Simulation summary

We ran DFT-LDA on Sr at the La position (SrLa) in Pd2LaSb2 (P4/nmm, #129) (1 in 6) and found that its density of states within about 0.4 eV of the Fermi level is 0.399 states/eV per atom.
We ran DFT (PBEsol) on Pt at the Cu position (PtCu) in L10 CuNi (1 in 16) (remark: doubtful) and found that its density of states within about 0.4 eV of the Fermi level is 1.163 states/eV per atom and its spin polarisation near the Fermi level is -24.84 %.
When Na at the Hf position (NaHf) in MoHfN2 (P-6m2, #187) (1 in 9) is calculated with DFT (PBEsol), the density of states within about 0.4 eV of the Fermi level is 0.285 states/eV per atom.
We ran DFT (PBEsol) on Zn at the Co position (ZnCo) in Ni3CoSi4 (R3, #146) (1 in 4) and found that its density of states within about 0.4 eV of the Fermi level is 0.379 states/eV per atom.
We ran DFT (PBEsol) on Pd3PtGe2Si2 (Pm) and found that its density of states within about 0.4 eV of the Fermi level is 0.290 states/eV per atom.
We ran GFN1-xTB (tight binding) on GaB5N5P (P3m1, #156) (remark: doubtful: it relaxed to a cell whose proportions differ from the given one's by over 8%) and found that its density of states within about 0.4 eV of the Fermi level is 0.262 states/eV per atom.
When WNbS2Se2 (Pmm2, #25) is calculated with GFN1-xTB (tight binding), the density of states within about 0.4 eV of the Fermi level is 0.535 states/eV per atom.
When Pb at the Pt position (PbPt) in Pd2Pt (P-3m1, #164) (25% Pb) is calculated with rSCAN (remark: doubtful), the density of states within about 0.4 eV of the Fermi level is 1.097 states/eV per atom.
We ran DFT (PBEsol) on Ba (Im-3m) and found that its density of states within about 0.4 eV of the Fermi level is 1.402 states/eV per atom, its shear modulus (Hill average) is 6.32 GPa, its Young's modulus (Hill average) is 15.44 GPa, its elastic constant C11 is 12.73 GPa, its elastic constant C12 is 7.50 GPa and its elastic constant C44 is 11.23 GPa. When it is measured, the shear modulus is 4.86 GPa (A2, 298 K), the Young's modulus is 12.4 GPa (bcc), the C11 is 12.6 GPa (single crystal), the C12 is 8 GPa (single crystal) and the C44 is 9.5 GPa (single crystal).
When Hf at the Ta position (HfTa) in CuTaS2 (P6_3mc, #186) (1 in 8) is calculated with revPBE, the density of states within about 0.4 eV of the Fermi level is 0.095 states/eV per atom.
We ran r2SCAN meta-GGA on Ti at the vanadium position (Ti_V) in VMnO4 (Cmmm, #65) (12.5% Ti) and found that its density of states within about 0.4 eV of the Fermi level is 0.227 states/eV per atom, its spin polarisation near the Fermi level is 85.07 %, its net spin moment of the cell is 31 μB and its largest spin moment on one atom is 2.635 μB.
When body-centered tetragonal In is calculated with DFT (PBE), the density of states within about 0.4 eV of the Fermi level is 0.452 states/eV per atom.